DFT results

[DFT (r2SCAN)] Pd4GeSi3 (space group R3) (remark: doubtful: it includes the strain energy of another functional's geometry): formation energy per atom = -0.28 eV/atom